Simulation summary

1. rhombohedral nickel subsulfide (0001) surface, film thickness 9.3 Å: PET-MAD-S 1.6 (machine-learned potential) surface energy 1.3 J/m2
2. bcc iron (111) surface (Im$\bar{3}$m), film thickness 4.9 Å: PET-OMat-S (machine-learned potential) surface energy 2.8 J/m2 [lab value: Fe (Im-3m): mean surface energy 1.95 J/m²]
3. body-centered tetragonal indium (001) surface, film thickness 9.0 Å: PET-OMAD-S (machine-learned potential) (remark: doubtful) surface energy 0.4 J/m2 [lab value: In (I4/mmm): mean surface energy 0.63 J/m² (generally measured just below the melting point)]
4. ordered NiGe$_{0.5}$Si$_{0.5}$ (010) surface (P2$_1$/m), film thickness 10.1 Å: DFT-PBE (remark: doubtful: it includes the strain energy of another functional's geometry) surface energy 1.6 J/m2
5. HfGa (11$\bar{2}$0) surface (P$\bar{6}$m2), film thickness 6.2 Å: DFT-PBE surface energy 1.3 J/m2
6. ordered Zr$_{0.5}$Ti$_{0.5}$O$_2$ (100) surface (I$\bar{4}$m2), film thickness 5.9 Å: DFT-PBE surface energy 0.7 J/m2
7. NbVO$_5$ (010) surface (Cm), film thickness 9.3 Å: MACE-MPA-0 (machine-learned potential) surface energy 0.5 J/m2
8. Mn3Sn (P63/mmc), (0001) surface, 4.2 Å film: PET-OMat-S (machine-learned potential) surface energy 1.2 J/m2
9. ordered Hf$_{0.5}$Ti$_{0.5}$O$_2$ (001) surface (P2$_1$), film thickness 10.1 Å: DFT-PBE (remark: doubtful: it includes the strain energy of another functional's geometry) surface energy 2.5 J/m2
10. boron nitride (110) surface (F$\bar{4}$3m), film thickness 9.0 Å: DFT-PBE surface energy 2.8 J/m2
11. cubic boron arsenide (110) surface, film thickness 5.1 Å: DFT (LDA) surface energy 1.9 J/m2
12. MgPb$_4$SnS$_6$ (110) surface (P2/m), film thickness 3.6 Å: DFT-PBE surface energy 0.4 J/m2
13. molybdenum (110) surface (Im$\bar{3}$m), film thickness 4.5 Å: revPBE (remark: doubtful: it includes the strain energy of another functional's geometry) surface energy 2.6 J/m2 [lab value: Mo (Im-3m): mean surface energy 1.96 J/m² (at melting point)]
14. ordered Sc$_{0.5}$In$_{0.5}$N (11$\bar{2}$0) surface (P3m1), film thickness 3.5 Å: DFT-PBE (remark: doubtful: it includes the strain energy of another functional's geometry) surface energy 1.3 J/m2
15. MgZn$_2$O$_3$ (11$\bar{2}$0) surface (P3m1), film thickness 9.8 Å: DFT-PBE surface energy 1.0 J/m2
16. LiAgF$_2$ (10$\bar{1}$0) surface (R$\bar{3}$m), film thickness 3.4 Å: revPBE+D3(BJ) (remark: doubtful: it includes the strain energy of another functional's geometry) surface energy 1.1 J/m2
17. wurtzite AlAs (P63mc), (10-10) surface, 10.4 Å film: PET-OMAD-S (machine-learned potential) surface energy 0.7 J/m2
18. wurtzite zinc sulfide (11$\bar{2}$0) surface (P6$_3$mc), film thickness 3.8 Å: DFT-PBEsol (remark: doubtful: it includes the strain energy of another functional's geometry) surface energy 0.5 J/m2
19. nickel monoaluminide (11$\bar{2}$0) surface (R$\bar{3}$m), film thickness 8.1 Å: DFT (LDA) surface energy 2.1 J/m2
20. hexagonal Na3Bi (P63/mmc), (0001) surface, 4.8 Å film: DFT-PBEsol surface energy 0.3 J/m2
21. GaBN$_2$ (11$\bar{2}$0) surface (P3m1), film thickness 4.3 Å: r²SCAN+rVV10 (remark: doubtful: it includes the strain energy of another functional's geometry) surface energy 1.4 J/m2
22. TiCu$_2$ (001) surface (Cmcm), film thickness 4.4 Å: DFT-r2SCAN surface energy 1.7 J/m2
23. Ti$_2$PtNiGe$_2$ (11$\bar{2}$0) surface (R3m), film thickness 6.1 Å: MACE-MPA-0 (machine-learned potential) surface energy 1.6 J/m2
24. LiErO$_2$ (001) surface (I4$_1$/amd), film thickness 7.8 Å: rigid-ion Morse (force field) surface energy 0.9 J/m2
25. Föppl-structure lithium peroxide (11$\bar{2}$0) surface, film thickness 4.7 Å: PW91 (remark: doubtful: it includes the strain energy of another functional's geometry) surface energy 1.0 J/m2
26. IrPtSi2 (Pmc21), (010) surface, 12.0 Å film: PET-OMat-S (machine-learned potential) surface energy 2.0 J/m2
27. rock-salt zinc oxide (001) surface, film thickness 10.7 Å: PW91 (remark: doubtful: it includes the strain energy of another functional's geometry) surface energy 0.5 J/m2
28. InAlN2 (Cm), (010) surface, 8.3 Å film: DFT-r2SCAN surface energy 1.8 J/m2
29. MgBeO$_2$ (11$\bar{2}$0) surface (P3m1), film thickness 7.5 Å: DFT-PBEsol surface energy 0.7 J/m2
30. MnSb$_4$ (110) surface (C2/m), film thickness 11.8 Å: DFT-PBE surface energy 0.7 J/m2
31. iron diarsenide (100) surface (Pnnm), film thickness 7.9 Å: DFT-PBEsol (remark: doubtful) surface energy 2.4 J/m2
32. monoclinic CoGe (C2/m), (010) surface, 9.3 Å film: DFT-PBEsol surface energy 1.8 J/m2